Computed values

* gaseous CuF(hfac), name: fluoro(hexafluoroacetylacetonato)copper: G0W0@ωB97X-D3(BJ)//ωB97X-D3(BJ) (remark: not checked against measurements) vertical ionization energy from occupied level 19 (counted from the HOMO, degenerate levels as one) 16.0 eV, vertical ionization energy from occupied level 20 (counted from the HOMO, degenerate levels as one) 16.2 eV, vertical ionization energy from occupied level 21 (counted from the HOMO, degenerate levels as one) 16.4 eV, vertical ionization energy from occupied level 22 (counted from the HOMO, degenerate levels as one) 16.4 eV, vertical ionization energy from occupied level 23 (counted from the HOMO, degenerate levels as one) 16.5 eV, vertical ionization energy from occupied level 24 (counted from the HOMO, degenerate levels as one) 16.8 eV
* gaseous Cu(acac)(OH2), name: (acetylacetonato)(aqua)copper: G0W0@ωB97X-D3(BJ)//ωB97X-D3(BJ) (remark: not checked against measurements) vertical ionization energy from occupied level 19 (counted from the HOMO, degenerate levels as one) 20.0 eV, vertical ionization energy from occupied level 20 (counted from the HOMO, degenerate levels as one) 22.1 eV, vertical ionization energy from occupied level 21 (counted from the HOMO, degenerate levels as one) 23.5 eV, vertical ionization energy from occupied level 22 (counted from the HOMO, degenerate levels as one) 24.2 eV, vertical ionization energy from occupied level 23 (counted from the HOMO, degenerate levels as one) 30.9 eV, vertical ionization energy from occupied level 24 (counted from the HOMO, degenerate levels as one) 33.6 eV